DFT results

The N-Na pair (N_O–Na_Zn) in wurtzite ZnO in #186 (charge +2, spin 1, about C1 symmetry, nucleus: Zn with 3 O at 1.92 to 1.94 Å and 1 N at 2.10 Å, 2.1 Å from the atom with the most spin) was studied in PBEsol on HSE06 geometries, where its ⁶⁷Zn electric quadrupole coupling e²qQ/h equals 33.6 MHz and its Voronoi spin population of the atom equals 0.068 electrons.

The Zn-Zn pair (Zn_Al–Zn_Al) in w-AlN (charge 0, spin 1, about Cs symmetry, nucleus: Zn with 4 N at 1.94 to 2.30 Å, part of the defect, 1.98 Å from the atom with the most spin) was studied in HSE06 hybrid DFT (remark: sensitive to the k-mesh), where its ⁶⁷Zn electric quadrupole coupling e²qQ/h equals 59.2 MHz, its nuclear quadrupole coupling asymmetry η equals 0.22, its Voronoi spin population of the atom equals 0.048 electrons, its Ns↑ − Ns↓ in the atom's PAW sphere equals -0.013 electrons, its atomic p spin population ρp (PAW sphere) equals 0.011 electrons and its d contribution to the site's PAW-sphere spin magnetisation equals 0.049 electrons.